Simulation summary

* HoMoO4Cl (C2/m): r²SCAN CBM effective mass 1.50 mₑ
* ZnScF5 (C2/c): r²SCAN CBM effective mass 0.80 mₑ
* BaLaMgNbO6 (F-43m): r²SCAN CBM effective mass 2.60 mₑ
* RaMg2As2 (P-3m1): r²SCAN+rVV10 CBM effective mass 0.40 mₑ
* Cs4Ta2S11 (Pca2_1): r²SCAN+rVV10 CBM effective mass 2.60 mₑ
* Lu2NCl3 (C2/m): r²SCAN+rVV10 CBM effective mass 1.30 mₑ
* Na3BiMg2O6 (C2/m): r²SCAN CBM effective mass 0.50 mₑ
* PbNpZrO6 (P-31c): r²SCAN CBM effective mass 15.00 mₑ
* cobalt ludwigite (Co3O2(BO3)): r²SCAN+U CBM effective mass 1.80 mₑ
* Cu3TiO4 (P2_1/c): r²SCAN+U CBM effective mass 7.20 mₑ
* Na2HfBr6 (P-31m): r²SCAN+rVV10 CBM effective mass 3.70 mₑ
* C2H8MnN10 (P2_1): r²SCAN+rVV10 CBM effective mass 2.70 mₑ
* NaTl2UCl6 (C2/m): r²SCAN+U CBM effective mass 0.62 mₑ
* IrPTe (Pbca): r²SCAN CBM effective mass 0.50 mₑ
* Ba2UMoO6 (Fm-3m): r²SCAN+U CBM effective mass 1.70 mₑ
* GeTaF7 (P2_1/m): r²SCAN+rVV10 CBM effective mass 7.20 mₑ